First-principles data

Compound & Space group & System & Theory & Remark & Result \\
\hline
HfNi$_{2}$Ga & Fm$\bar{3}$m, No. 225 & (110) surface plane, film thickness 8.5 Å & r2SCAN & - & γ$_{surf}$ 1.82 J/m^2 \\
RbScTl$_{2}$I$_{6}$ & R3, No. 146 & Mg dopant on a Tl site (site 1 of 2), sublattice concentration 1/6 & PBEsol & - & M$_{tot}$ per cell 1 μB; highest spin moment of any atom 0.413 μB \\
Ti2NbRu3 & P4/mmm & (101) surface, 8.7 Å film & r2SCAN+SOC & - & density of states within about 0.2 eV of the Fermi energy 0.641 states/eV per atom \\
ordered BaZnGe$_{0.5}$Sn$_{0.5}$ & P$\bar{6}$m2, No. 187 & Ga dopant on a Sn site, sublattice concentration 1/4 & HSE12s & doubtful: the average over energy may be far from the value at the Fermi level itself, and can even change the other way & density of states within about 0.4 eV of the Fermi energy 0.265 states/eV per atom \\
Au$_{2}$AgZn & R$\bar{3}$m, No. 166 & (10$\bar{1}$0) surface plane, film thickness 8.4 Å & HSE06 & doubtful: it includes the strain energy of another functional's geometry & γ$_{surf}$ 0.83 J/m^2 \\
Cu$_{2}$CdSiSe$_{4}$ & Pmn2$_{1}$, No. 31 & - & HSE06 & - & calculated largest energy gap near the Fermi level 1.587 eV; calculated ε(lowest unoccupied) − ε(highest occupied) 1.587 eV \\
Ti$_{4}$FeZn & P4/mmm, No. 123 & neutral Ti monovacancy (13-fold site), 24-atom supercell, referenced to the pure elements & r2SCAN & - & ΔE$_{f}$ 3.75 eV \\
Ba3Pd2PtMn3Ga3 & Cm & - & TASK & - & density of states within about 0.4 eV of the Fermi energy 0.381 states/eV per atom; spin polarisation near the Fermi level 18.41 %; highest spin moment of any atom 4.187 μB \\
K$_{2}$TeIBr$_{3}$ & Fmm2, No. 42 & - & r2SCAN & - & compression modulus 11 GPa \\
Hf2NbC3 & P-3m1 & (10-10) surface, 11.1 Å film & HSE06 & doubtful: it includes the strain energy of another functional's geometry & γ$_{surf}$ 3.77 J/m^2 \\
CaRhGeSi$_{2}$ & I4mm, No. 107 & (100) surface plane, film thickness 6.2 Å & PBEsol+DMFT & - & maximum PM-phase persistent d-shell moment 0.042 μB; highest instantaneous on-site magnetic moment of the d electrons 1.126 μB; effective mass enhancement 1.021 \\
ordered CuCNTe$_{0.25}$Se$_{0.25}$S$_{0.5}$ & Cm, No. 8 & - & HSE06 & - & hole effective mass (harmonic mean over directions) 0.557 m_0; energy of mixing ΔE$_{mix}$ (reference states: Cu$_{2}$C$_{2}$N$_{2}$SeS and Cu$_{2}$C$_{2}$N$_{2}$TeS, both in space group Pm) 1.441 meV atom⁻¹ \\
Ba$_{7}$Sb$_{4}$O & C2/m, No. 12 & - & PBEsol & - & hole effective mass (harmonic mean over directions) 1.448 m_0; VRH shear modulus G 11.54 GPa; Hill-averaged Young's modulus 29.92 GPa; Hill-averaged Poisson ratio 0.296; longitudinal sound speed in the polycrystalline material 2.833 km s⁻¹ \\
ordered Sn$_{0.5}$Ge$_{0.25}$Si$_{0.25}$ & P$\bar{3}$m1, No. 164 & (10$\bar{1}$0) surface plane, 3.7 Å thick hydrogen-passivated film & r2SCAN & - & conduction band minimum below the vacuum level 3.86 eV \\
ordered ZnS$_{0.5}$Te$_{0.5}$ & I$\bar{4}$2d, No. 122 & - & PET-MAD-S 1.6+D3(BJ) (machine-learned potential) & - & compression modulus 61 GPa \\
Mg$_{3}$NiO$_{4}$ & Pm$\bar{3}$m, No. 221 & Pd dopant on a Ni site, sublattice concentration 1/8 & PBEsol & - & M$_{tot}$ per cell 0.000 μB; highest spin moment of any atom 1.281 μB \\
BaPdNiO$_{4}$ & Imma, No. 74 & La dopant on a Ba site, sublattice concentration 1/4 & r2SCAN+rVV10 & doubtful: the moment doesn't fit the electron count, so bands are partly filled on this k-mesh & M$_{tot}$ per cell 8.556 μB; highest spin moment of any atom 1.635 μB \\
Y$_{6}$AsSb$_{5}$ & C2/m, No. 12 & - & SevenNet-l3i5 (machine-learned potential) & - & volume 29.1 Å^3/atom \\
Ta2W3MoN6 & P3m1 & neutral Mo vacancy, 48-atom cell, from the pure elements & rMS-RPBEl & doubtful: it includes the strain energy of another functional's geometry & ΔE$_{f}$ 0.12 eV \\
MgNi3B & Pm-3m & - & AM05 & doubtful: the average over energy may be far from the value at the Fermi level itself, and can even change the other way & density of states within about 0.4 eV of the Fermi energy 0.548 states/eV per atom \\
Nb$_{4}$MoSi$_{3}$ & C2/c, No. 15 & Cr dopant on a Mo site, sublattice concentration 1/4 & HSE06 & doubtful: it includes the strain energy of another functional's geometry & substitution energy E$_{sub}$ 1.29 eV \\
Ag$_{2}$HgSiOTe$_{2}$Se & Cm, No. 8 & - & SevenNet-0 (machine-learned potential) & - & compression modulus 26 GPa \\
Ag$_{4}$CdGe$_{2}$S$_{7}$ & Cc, No. 9 & Ni dopant on an Ag site (site 4 of 4), sublattice concentration 1/8 & PBEsol & - & M$_{tot}$ per cell 1 μB; highest spin moment of any atom 0.644 μB \\
Ti$_{3}$Cu$_{4}$Si$_{2}$ & P$\bar{6}$2m, No. 189 & neutral Ti antisite on the Cu site (9-fold site), 27-atom supercell, referenced to the pure elements & r2SCAN & - & ΔE$_{f}$ 1.67 eV \\
majindeite (Mg$_{2}$Mo$_{3}$O$_{8}$) & - & Sr dopant on a Mg site (4-fold site), sublattice concentration 1/4 & r2SCAN & doubtful: this method may have relaxed the cell to another structure than the given one & unit cell dimension a 5.801 Å; unit-cell edge length c 10.57 Å; average bond length at the dopant site (4 nearest neighbors) 2.221 Å; change in cell volume per atom 3.949 % \\
Mg2RuCoSb2 & C2/c & neutral Ru-on-Sb antisite, 24-atom cell & PBEsol & - & density of states within about 0.4 eV of the Fermi energy 0.659 states/eV per atom; spin polarisation near the Fermi level -1.73 %; M$_{tot}$ per cell 3.15 μB; highest spin moment of any atom 0.822 μB \\
Ba$_{3}$AlSn$_{2}$O$_{9}$ & P$\bar{3}$m1, No. 164 & neutral native Al interstitial, 30-atom supercell & r2SCAN & - & max. displacement of host atoms 1.128 Å \\
Ti$_{2}$ZnN & P6$_{3}$/mmc, No. 194 & Mo dopant on a Ti site, sublattice concentration 1/16 & PBEsol & - & substitution energy E$_{sub}$ 1.53 eV \\
Sc$_{4}$HfN$_{4}$ & R$\bar{3}$m, No. 166 & - & HSE06 & - & calculated band gap 0.00 eV \\
VMoO5 & Cm & N substituting for O (next to 1 Mo), 1 in 20 & PBEsol & - & substitution energy E$_{sub}$ 3.04 eV \\
ordered Cd$_{0.2}$Hg$_{0.8}$Se$_{0.2}$S$_{0.2}$Te$_{0.6}$ & Pm, No. 6 & - & r2SCAN & - & volume 32.3 Å^3/atom \\
HfNi6Sn & P4/mmm & - & AM05 & doubtful: the average over energy may be far from the value at the Fermi level itself, and can even change the other way & density of states within about 0.4 eV of the Fermi energy 0.561 states/eV per atom \\